DFT results

monoclinic HfO2, O-site P, charge 0, spin 1/2, on the O site with 3 Hf at a mean 2.08 Å, about C1 symmetry; PBEsol on HSE06 geometries (remark: this charge is never the stable one); integrated spin density summed over all Hf sites 0.11 electrons; integrated spin density summed over all O sites 0.33 electrons; integrated spin density summed over all P sites 0.56 electrons